## tetragonal Mn2RuRh9 in P4/mmm
r2SCAN results
occupation n_3d per Mn atom: 5.5
barycentre of the filled part of the Mn 3d band referenced to the Fermi energy: -2.82 eV
occupation n_4d per Ru atom: 7.1
barycentre of the filled part of the Ru 4d band referenced to the Fermi energy: -3.17 eV
occupation n_4d per Rh atom: 8.2
barycentre of the filled part of the Rh 4d band referenced to the Fermi energy: -2.97 eV

## La2Rh2Al in Cmce
r2SCAN results
occupation n_5d per La atom: 2.1
barycentre of the filled part of the La 5d band referenced to the Fermi energy: -2.29 eV
occupation n_4f per La atom: 0.2
barycentre of the filled part of the La 4f band referenced to the Fermi energy: -2.03 eV
occupation n_4d per Rh atom: 8.4
barycentre of the filled part of the Rh 4d band referenced to the Fermi energy: -2.64 eV

## tetragonal Pd9Zn2Sb in P4/mmm
r2SCAN results
occupation n_5p per Sb atom: 3.0
barycentre of the filled part of the Sb 5p band referenced to the Fermi energy: -4.85 eV

## CaZnSi3O8 in P-1
r2SCAN results
occupation n_3d per Zn atom: 9.9
occupied Zn 3d band center relative to the valence band maximum: -3.70 eV
occupation n_3p per Si atom: 0.9
occupied Si 3p band center relative to the valence band maximum: -4.72 eV
occupation n_2p per O atom: 5.2
occupied O 2p band center relative to the valence band maximum: -2.85 eV

## Ag2ZnP2O7 in P42/mnm
r2SCAN results
occupation n_2p per O atom: 5.1
occupied O 2p band center relative to the valence band maximum: -3.82 eV

## InNpO4(OH)2 in P-1
r2SCAN results
occupation n_5f per Np atom: 3.5
occupied Np 5f band center relative to the valence band maximum: -2.09 eV
occupation n_2p per O atom: 4.6
occupied O 2p band center relative to the valence band maximum: -2.48 eV
occupation n_1s per H atom: 0.3
occupied H 1s band center relative to the valence band maximum: -5.49 eV

## tetragonal RhAgSn4 in I4/mcm
r2SCAN results
occupation n_4d per Rh atom: 8.5
barycentre of the filled part of the Rh 4d band referenced to the Fermi energy: -2.87 eV
occupation n_4d per Ag atom: 9.8
barycentre of the filled part of the Ag 4d band referenced to the Fermi energy: -5.40 eV
occupation n_5s per Sn atom: 1.5
barycentre of the filled part of the Sn 5s band referenced to the Fermi energy: -7.32 eV

## tetragonal SrLaAu2 in P4/mmm
r2SCAN results
occupation n_5d per La atom: 2.4
barycentre of the filled part of the La 5d band referenced to the Fermi energy: -2.23 eV
occupation n_4f per La atom: 0.2
barycentre of the filled part of the La 4f band referenced to the Fermi energy: -2.12 eV
occupation n_5d per Au atom: 9.7
barycentre of the filled part of the Au 5d band referenced to the Fermi energy: -4.72 eV

## hexagonal Pr5CuBi3 in P63/mcm
r2SCAN+rVV10 results
occupation n_5d per Pr atom: 2.3
barycentre of the filled part of the Pr 5d band referenced to the Fermi energy: -1.73 eV
occupation n_3d per Cu atom: 9.7
barycentre of the filled part of the Cu 3d band referenced to the Fermi energy: -3.12 eV
occupation n_6s per Bi atom: 1.6
barycentre of the filled part of the Bi 6s band referenced to the Fermi energy: -10.94 eV

## trigonal Li3GdSb2 in P-3m1
r2SCAN results
occupation n_5d per Gd atom: 2.0
occupation n_4f per Gd atom: 7.1
occupied Gd 4f band center relative to the valence band maximum: -6.00 eV
occupation n_5s per Sb atom: 1.6
occupied Sb 5s band center relative to the valence band maximum: -9.25 eV
occupation n_5p per Sb atom: 4.4

## tetragonal La4CeN5 in I4
r2SCAN results
occupation n_4f per Ce atom: 0.9
barycentre of the filled part of the Ce 4f band referenced to the Fermi energy: -1.71 eV
occupation n_2p per N atom: 3.9
barycentre of the filled part of the N 2p band referenced to the Fermi energy: -2.44 eV

## monoclinic C12H12MnN10O2 in P21/c
r2SCAN+rVV10 results
occupation n_2p per N atom: 3.2
occupied N 2p band center relative to the valence band maximum: -5.30 eV
occupation n_1s per H atom: 0.6
occupied H 1s band center relative to the valence band maximum: -7.50 eV

## tetragonal YAu2Ga2 in P4/nmm
r2SCAN results
occupation n_4d per Y atom: 2.0
barycentre of the filled part of the Y 4d band referenced to the Fermi energy: -2.40 eV
occupation n_5d per Au atom: 9.5
barycentre of the filled part of the Au 5d band referenced to the Fermi energy: -5.37 eV
occupation n_4s per Ga atom: 1.2
barycentre of the filled part of the Ga 4s band referenced to the Fermi energy: -6.93 eV

## hexagonal LuAuIn in P-62m
r2SCAN results
occupation n_5s per In atom: 1.1
barycentre of the filled part of the In 5s band referenced to the Fermi energy: -6.24 eV
occupation n_5p per In atom: 2.5
barycentre of the filled part of the In 5p band referenced to the Fermi energy: -3.07 eV

## tetragonal ordered NaGa0.5Al0.5Te2 in I-4
r2SCAN+rVV10 results
occupation n_5p per Te atom: 4.6
occupied Te 5p band center relative to the valence band maximum: -1.72 eV

## triclinic C14H14N4O6 in P-1
r2SCAN+rVV10 results
occupation n_2p per C atom: 2.4
occupied C 2p band center relative to the valence band maximum: -5.58 eV
occupation n_1s per H atom: 0.6
occupied H 1s band center relative to the valence band maximum: -6.96 eV
occupation n_2p per O atom: 4.7
occupied O 2p band center relative to the valence band maximum: -3.06 eV

## DyNiGe2 in Immm
r2SCAN results
occupation n_5d per Dy atom: 2.3
barycentre of the filled part of the Dy 5d band referenced to the Fermi energy: -3.09 eV
occupation n_3d per Ni atom: 8.9
barycentre of the filled part of the Ni 3d band referenced to the Fermi energy: -2.40 eV
occupation n_4s per Ge atom: 1.4
barycentre of the filled part of the Ge 4s band referenced to the Fermi energy: -9.01 eV

## tetragonal CaNiBN in P4/nmm
r2SCAN results
occupation n_3d per Ni atom: 8.8
barycentre of the filled part of the Ni 3d band referenced to the Fermi energy: -2.34 eV
occupation n_2p per B atom: 2.3
barycentre of the filled part of the B 2p band referenced to the Fermi energy: -4.88 eV
occupation n_2p per N atom: 4.4
barycentre of the filled part of the N 2p band referenced to the Fermi energy: -3.98 eV

## cubic ScRhCuSn in F-43m
r2SCAN results
occupation n_3d per Sc atom: 1.9
barycentre of the filled part of the Sc 3d band referenced to the Fermi energy: -2.41 eV
occupation n_4d per Rh atom: 8.5
barycentre of the filled part of the Rh 4d band referenced to the Fermi energy: -2.52 eV
occupation n_3d per Cu atom: 9.7
barycentre of the filled part of the Cu 3d band referenced to the Fermi energy: -3.45 eV

## orthorhombic Cu2ZnGa in Pmmn
r2SCAN results
occupation n_3d per Cu atom: 9.8
barycentre of the filled part of the Cu 3d band referenced to the Fermi energy: -3.58 eV
occupation n_3d per Zn atom: 10
barycentre of the filled part of the Zn 3d band referenced to the Fermi energy: -7.97 eV
occupation n_4s per Ga atom: 1.4
barycentre of the filled part of the Ga 4s band referenced to the Fermi energy: -7.27 eV

## triclinic PbVF6 in P-1
r2SCAN+U results
occupation n_6s per Pb atom: 1.9
occupied Pb 6s band center relative to the valence band maximum: -5.60 eV
occupation n_6p per Pb atom: 0.6
occupied Pb 6p band center relative to the valence band maximum: -5.07 eV
occupation n_3d per V atom: 2.7
occupied V 3d band center relative to the valence band maximum: -4.26 eV

## tetragonal BiScSe in P4/nmm
r2SCAN+rVV10 results
occupation n_6s per Bi atom: 1.8
barycentre of the filled part of the Bi 6s band referenced to the Fermi energy: -11.16 eV
occupation n_6p per Bi atom: 3.2
barycentre of the filled part of the Bi 6p band referenced to the Fermi energy: -2.96 eV
occupation n_3d per Sc atom: 1.9
barycentre of the filled part of the Sc 3d band referenced to the Fermi energy: -3.07 eV

## Hf4Pd in I4/mmm
r2SCAN results
occupation n_5d per Hf atom: 3.0
barycentre of the filled part of the Hf 5d band referenced to the Fermi energy: -1.70 eV
occupation n_4d per Pd atom: 9.2
barycentre of the filled part of the Pd 4d band referenced to the Fermi energy: -3.87 eV

## orthorhombic SrHgAl in Imm2
r2SCAN results
occupation n_5d per Hg atom: 9.9
barycentre of the filled part of the Hg 5d band referenced to the Fermi energy: -7.81 eV
occupation n_3p per Al atom: 3.1
barycentre of the filled part of the Al 3p band referenced to the Fermi energy: -2.05 eV

## Mg14NiCrO16 in Pmmm
r2SCAN+U results
occupation n_3d per Ni atom: 8.3
occupied Ni 3d band center relative to the valence band maximum: -5.05 eV
occupation n_3d per Cr atom: 4.5
occupied Cr 3d band center relative to the valence band maximum: -3.07 eV
occupation n_2p per O atom: 5.5
occupied O 2p band center relative to the valence band maximum: -5.83 eV

## monoclinic La3Pt4Ga2 in C2/m
r2SCAN results
occupation n_5d per La atom: 2.1
barycentre of the filled part of the La 5d band referenced to the Fermi energy: -2.84 eV
occupation n_4f per La atom: 0.2
barycentre of the filled part of the La 4f band referenced to the Fermi energy: -2.28 eV
occupation n_5d per Pt atom: 9.0
barycentre of the filled part of the Pt 5d band referenced to the Fermi energy: -3.31 eV

## BaPdPtSn in R3m
r2SCAN results
occupation n_5p per Ba atom: 6.0
barycentre of the filled part of the Ba 5p band referenced to the Fermi energy: -13.77 eV
occupation n_4d per Pd atom: 9.5
barycentre of the filled part of the Pd 4d band referenced to the Fermi energy: -2.96 eV
occupation n_5d per Pt atom: 9.2
barycentre of the filled part of the Pt 5d band referenced to the Fermi energy: -3.10 eV

## monoclinic La4PdGa in C2/c
r2SCAN results
occupation n_5d per La atom: 2.2
barycentre of the filled part of the La 5d band referenced to the Fermi energy: -1.32 eV
occupation n_4f per La atom: 0.1
barycentre of the filled part of the La 4f band referenced to the Fermi energy: -1.14 eV
occupation n_4d per Pd atom: 9.2
barycentre of the filled part of the Pd 4d band referenced to the Fermi energy: -3.52 eV

## hexagonal La2RhAl3 in P63/mmc
r2SCAN results
occupation n_3p per Al atom: 2.1
barycentre of the filled part of the Al 3p band referenced to the Fermi energy: -2.61 eV

## tetragonal Zr4AlSn in I422
r2SCAN results
occupation n_5p per Sn atom: 3.0
barycentre of the filled part of the Sn 5p band referenced to the Fermi energy: -2.72 eV

## CoMn2Ti3(PO4)6 in P1
r2SCAN+U results
occupation n_3p per P atom: 1.0
occupied P 3p band center relative to the valence band maximum: -6.52 eV
occupation n_2p per O atom: 5.0
occupied O 2p band center relative to the valence band maximum: -4.32 eV

## triclinic Ag3CrBr2F6 in P-1
r2SCAN+U results
occupation n_2p per F atom: 5.6
barycentre of the filled part of the F 2p band referenced to the Fermi energy: -3.94 eV